First-principles data

Q: What does hybrid DFT (HSE06) give for InHBr$_{2}$ (I4/mcm)?
A: The crystal density is 3.990 g/cm^3, the average nearest-neighbour interatomic distance is 2.143 Å, the cell length a is 7.505 Å, the c-axis length is 8.146 Å and the ⟨d⟩ from the In site to its 8 NNs is 3.479 Å.

Q: What does DFT (PBEsol) give for G-phase Al$_{12}$Mn (-1.5% equibiaxial strain in (001))?
A: The mean atomic volume is 15.4 Å³ per atom.

Task: estimate the DFT (r2SCAN) result for Ru$_{8}$Pt (I4/mmm).
Answer: R(589 nm) 75.87 %, refractive index at 589 nm 3.440 and refractive index at 193 nm 0.733

Q: What does DFT (PBEsol) give for InScAu$_{2}$S$_{4}$ (P222$_{1}$)?
A: The cell length a is 5.982 Å, the b-axis lattice constant is 11.39 Å, the c-axis length is 5.362 Å, the crystal density is 6.201 g/cm^3 and the average nearest-neighbour interatomic distance is 2.388 Å.